Compound & Symmetry & Case & Functional & Result \\
\hline
cubic Cs2AgGaF6 & Fm-3m, #225 & - & r²SCAN & static permittivity 7.5 \\
K$_{2}$RhGaH$_{6}$ & Fm$\bar{3}$m & - & HSE06 & calculated least direct gap 1.46 eV; density 3.34 g/cm³; energy above competing phases 122 meV/atom \\
Li$_{4}$CdP$_{2}$ & R3m & - & r2SCAN+rVV10 with independent particles and r2SCAN+rVV10's gap, at long wavelengths & long-wave birefringence by independent particles 0.136; long-wave refractive index by independent particles 2.94 \\
InGaS$_{3}$ & P3m1 & - & r2SCAN+rVV10 & energy of formation -0.78 eV/atom \\
BaZr$_{2}$SnO$_{6}$ & R3m & - & r2SCAN+rVV10 & net moment 0.00 μB/atom \\
TaTc$_{2}$Be & Fm$\bar{3}$m & - & r²SCAN & volume 13.9 Å³/atom \\
Li$_{2}$PtAu & I4/mmm & - & r2SCAN+rVV10 & calculated band gap 0.00 eV \\
CaZrAs & I4/mmm & - & r2SCAN+rVV10 & net moment 0.00 μB/atom \\
NbCoP$_{2}$ & P6$_{3}$/mmc & - & phonons alone in r2SCAN, at 300 K & mean free path of electrons at 300 K in r2SCAN 7.9 nm \\
NaZn$_{3}$BO$_{5}$ & P1 & - & r²SCAN & hole mass in the heaviest direction 9.16 mₑ; holes' distance to the next band at their edge 0.20 eV; electrons' least distance to the next band, among the states near their edge 4.19 eV; holes' least distance to the next band, among the states near their edge 0.02 eV \\
SrH2 & Fm-3m & temperature: 300, carriers: holes, doping: 19 & phonons at Γ and the response to a field (r2SCAN+rVV10) & static permittivity, as AMSET was given it 8.5; polar phonon's effective energy 126 meV \\
LiAu2Al & Fm-3m & wavelength: 633, thickness: 10 & r²SCAN & least plasma energy over polarisations 8.70 eV; energy of the lowest plasmon 16.48 eV; width of the clear window above the lowest plasmon 0.00 eV; reflectance at 633 nm 73 %; plasmonic quality −ε1/ε2 at 633 nm 1.12; lightness L* 85 \\
NaBeF3 & I-4 & - & r2SCAN+rVV10 & density 1.89 g/cm³; cohesive energy 4.83 eV/atom \\
K$_{2}$SnSe$_{3}$ & Cmce & - & r2SCAN+rVV10 & calculated least direct gap 1.87 eV \\
NaCa$_{4}$(BO$_{3}$)$_{3}$ & P1 & - & HSE06 & calculated least direct gap 6.46 eV \\
Ti$_{2}$CrFe$_{4}$Be & P4/mmm & - & GGA-PBEsol & energy of formation -0.23 eV/atom \\